Compound	Symmetry	Case	Functional	Remark	Result
layer of Ni adatoms on the Al-terminated (100) surface of NiAl	-	1.0 nm² surface supercell	r²SCAN+rVV10//rev-vdW-DF2	not checked against measurements; lies above a mixture of thinner and denser layers in rev-vdW-DF2; may include the slab's own magnetism	mean energy of formation per adsorbate from Ni(s) at 14.1 per nm² -0.08 eV; mean energy of formation per adsorbate from Ni(s) at 16.1 per nm² -0.02 eV
β-N₄Si₃	-	C_Si–V_N pair, on N bonded to 3 Si at 1.73 Å on average, magnetization 1 μB per cell at charge +2 and 0 μB per cell at charge +1	HSE06	one charge is never the lowest (negative U); from an extrapolated curve; such values missed their lab check	reorganization energy in charge state +2, from the optimized geometry of charge state +1 1.35 eV; S (q = +2, from the q = +1 geometry) 35
CH2N(CH2)CH2CH2N adsorbed on Al-terminated Ni2Al3(10-11)	-	-	rev-vdW-DF2	this method missed its lab check	formation energy relative to CH₄(g), NH₃(g) and H₂(g) 1.88 eV
MFM capacitor at 0 V (ferroelectric: tetragonal P4mm PbZr₀.₅Ti₀.₅O₃ (001), both electrodes: Pt (001))	-	16 cation planes thick, ending in (Zr,Ti)O2 below and PbO above, ordered alloy, fcc Pt strained to fit the film, abrupt single-domain model, polarized toward the top interface, planes counted from the interface that the polarization points away from	r²SCAN+rVV10	not checked against measurements	average cation charge from Bader analysis in cation layer 13 2.46 e; average cation charge from Bader analysis in cation layer 14 1.40 e; average cation charge from Bader analysis in cation layer 15 2.46 e; average cation charge from Bader analysis in cation layer 16 1.12 e
AlN (aluminum nitride)	-	C_N–Ga_Al pair, charge state -1, C_3v symmetry	RPBE at r²SCAN's lattice	-	⟨d(C–Al)⟩ over 3 Al neighbors of the defect C 1.889 angstrom
I-substituted β-Ga₂O₃ (C2/m, I on O sites, I/(I+O) = 5.56 at.%, 3.2×10²¹ cm⁻³)	-	periodic array of neutral dopants, site next to 3 Ga (1 tetrahedral), undoped r2SCAN lattice, no SOC	HSE06 on r²SCAN geometries	this method missed its lab check; the mass is rough, as the band is strongly mixed	m*_opt (electrons) 0.592 m0; bare free-carrier plasmon energy 2.72 eV
polar orthorhombic (Pca21) HfO₂ with Sc on 6.25% of the cation sites and Mo on 3.12% of the cation sites	-	unstressed, one Hf₂₉Sc₂MoO₆₄ special quasi-random structure, single-domain, long axis labelled 1, positive 3 along the polarization relative to the fluorite parent phase	PBEsol	not checked against measurements	C11 362 GPa; C22 384 GPa; C33 378 GPa; C23 125 GPa; C13 107 GPa; C12 139 GPa
gaseous Zn(allyl)2	-	name: bis(allyl)zinc	r²SCAN-D4//ωB97X-D3(BJ)	not checked against measurements	EA (adiabatic) 0.25 eV; VDE (anion) 0.93 eV
monoclinic HfO₂ (011) twin boundary, Al on Hf site	-	Hf site at 0.4 Å from the boundary plane, net charge -1, 1 solute/1.13 nm²	r²SCAN	not checked against measurements; no finite-size charge correction; the two grains differ in potential	E_seg vs. substitutional solute in bulk HfO₂ (E_seg < 0: segregation favored) -1.03 eV
cubic Ge	No. 227	substitutional Al on the Ge site at a perfect screw dislocation, Burgers vector 1/2⟨110⟩, line along ⟨110⟩, core structure: glide set, reconstructed with a double period, one defect per 16.1 Å of line	r²SCAN	this method missed its lab check in Si	defect–dislocation binding energy at EF = EV + 0.05 eV, positive for attraction 0.21 eV; defect–dislocation binding energy at EF = EV + 0.15 eV, positive for attraction 0.21 eV
bare Rh(111)	-	N atom (bonded to 2 C and Ta, and to Rh of the surface; one of 3 alike) of intact adsorbed Ta(NMe2)5, coverage 1.01 per nm²	RPBE ΔSCF on r²SCAN+rVV10 geometries	not checked against measurements; at best metastable, as a reacted form is lower	core-level N 1s binding-energy shift (relative to N bonded to 2 C and Ta in gaseous Ta(NMe2)5, a mean over 5 such atoms, after adding the adsorbate-free surface's work function) 0.53 eV
the gas-phase dissociative electron attachment e⁻ + Ni(Me-amd)2 → Ni(Me-amd) + Me-amd⁻	-	Me-amd: N,N'-dimethylacetamidinato	PBE0-D3(BJ)//ωB97X-D3(BJ)	not checked against measurements	thermodynamic threshold energy at 0 K 1.99 eV
reaction Mo(NH3)Cp2* → MoCp2* + NH3* on Mo/N-terminated β-Mo2N(001)	-	-	RPBE//rev-vdW-DF2	an adsorbate's ring lies on the surface, and has nearly left its metal; the barrier may be far too high, as the path may not begin at the reactant's lowest pose	activation energy from the adsorbed reactant 0.23 eV
sphalerite-type Al₀.₇₅Sc₀.₂₅N with Mg and Hf occupying 4.17% and 4.17% of the cation sublattice, respectively	-	σ = 0, single SQS configuration, Al₃₂Sc₁₂Hf₂Mg₂N₄₈	LDA	not checked against measurements	ΔE vs. wurtzite (B4) 112.9 meV per formula unit
H₃O⁺-assisted cleavage of the Si-Si bond in the silicon model cluster SiH₂(OH)-SiH₃ by HF in water	-	3 extra explicit H2O, [preassociated etchant] = 1 M, associative mechanism	LC-ωPBE-D3(BJ)/SMD//B3LYP-D4	this method missed its lab check	Gibbs free energy of activation ΔG‡ at 25 °C for the greatest climb from the reactants or any previously reached minimum 119.7 kJ mol⁻¹; log₁₀(k_TST/s⁻¹) per bond (25 °C, [preassociated etchant] = 1 M) -8.2
amorphous mixed oxide of indium, gallium and zinc in the atomic proportions 2:1:3	-	O atom (neighbours Zn at 1.93 Å (which has 4 O), Zn at 2.01 Å (3 O), Ga at 2.02 Å (4 O), Zn at 2.02 Å (4 O); 2.64 Å from the defect) at an O vacancy (charge 0; the missing O was bonded to 2 In, 1 Ga and 1 Zn; nearest metals In at 1.7 Å, Zn at 1.9 Å, Ga at 2.1 Å, In at 2.7 Å and Zn at 3.7 Å), convolved with a 1 eV broadening function, energies calibrated on the observed peak of ZnO	r²SCAN with half a core hole	not checked against measurements; a learned potential made the glass	σ_peak (O K-edge absorption, 1st of 2 peaks) 1.05 Mb; O K-edge absorption cross section at the 2nd of 2 peaks 0.82 Mb